Calculated properties

r²SCAN gives Ir2Si (Fm-3m, no. 225) a 450 nm reflectance of 38 %, a 550 nm reflectance of 74 %, a 633 nm reflectance of 75 % and a 650 nm reflectance of 79 %.
r2SCAN+U predicts that La2AlVO6 (P21/c, no. 14) has a CBM effective mass of 2.60 m₀.
r²SCAN gives Y3Sc2Al3O12 (Ia-3d) an energy separation ΔE to the next valence band of 0.00 eV.
HSE gives HfFe4Sn (F-43m) a calculated band gap of 0.0 eV.
r2SCAN+rVV10 predicts that K3Ac3PaS8 (R-3m, no. 166) has an energy separation to the next valence band of the same spin of 2.38 eV and an energy separation between the spin-up and spin-down valence-band maxima of 2.40 eV.
r2SCAN+rVV10 gives K2ThSeS2 (C2/m, no. 12) a mean atoms-in-molecules (AIM) charge on K of 0.81 e, a mean atoms-in-molecules (AIM) charge on Th of 2.34 e, a mean atoms-in-molecules (AIM) charge on Se of -1.30 e and a mean atoms-in-molecules (AIM) charge on S of -1.32 e.
HSE predicts that K2Ag2NpS4 (C2/m) has a calculated minimum direct band gap of 1.96 eV.
r²SCAN predicts that Lu2Ru3Si5 (P4/mnc, no. 128) has a ΔE_f of -0.9 eV atom⁻¹.
r²SCAN gives Y7SbS5 (Cmcm, no. 63) an orbital-resolved DOS at E_F for Y 4d (eV⁻¹ per Y atom) of 0.89, an orbital-resolved DOS at E_F for Sb 5s (eV⁻¹ per Sb atom) of 0.011, an orbital-resolved DOS at E_F for Sb 5p (eV⁻¹ per Sb atom) of 0.080 and an orbital-resolved DOS at E_F for S 3p (eV⁻¹ per S atom) of 0.075.
r2SCAN+rVV10 gives C18H22Br4Hg2S2 (P-1) a ⟨V_Bader⟩(Hg) of 23.7 Å3, a ⟨V_Bader⟩(C) of 10.3 Å3, a ⟨V_Bader⟩(H) of 6.6 Å3, a ⟨V_Bader⟩(S) of 22.0 Å3 and a ⟨V_Bader⟩(Br) of 39.0 Å3.
r²SCAN predicts that TiNbMn4 (R3m) has a smallest manganese–manganese separation d_min of 2.42 Å, a first-neighbor distance r(Ti–Mn) of 2.80 Å and a first-neighbor distance r(Nb–Mn) of 2.82 Å.
r²SCAN predicts that K2LiBO3 (C2) has a C44 of 12.0 GPa, a C55 of 24.3 GPa, a C66 of 33.3 GPa, a C15 of -12.2 GPa, a C25 of -3.3 GPa and a C35 of -7.1 GPa.